Calculations on intermetallic Sc₄MnZn₃ (P4/mmm, No. 123) with r2SCAN yield a bare Drude plasma energy of 3.95 eV, a smallest principal Drude plasma energy ħω_p of 3.33 eV, an energy of the lowest-lying plasmon of 13.40 eV, a solar absorptance at zero transmittance of 47 %, a visible light transmission (VLT) through a 10 nm film of 35 % and a spectral width of the hyperbolic regime of 0.00 eV. With r2SCAN, we obtain for CoGeOSe (Pca2₁, No. 29) a magnetic moment per atom of 0.0 μB/atom. Calculations on CaLaFeWO₆ (P1, No. 1) with r2SCAN+U yield a stiffness matrix element C44 of 66.5 GPa, a stiffness matrix element C55 of 54.0 GPa, a stiffness matrix element C66 of 58.3 GPa, a stiffness matrix element C14 of -2.7 GPa, a stiffness matrix element C15 of 13.0 GPa and a stiffness matrix element C16 of 12.1 GPa. With r2SCAN, we obtain for intermetallic Sm₉Ga₄ (I4/m, No. 87) an ε′(633 nm) of -0.74 and an ε2 at 633 nm of 22.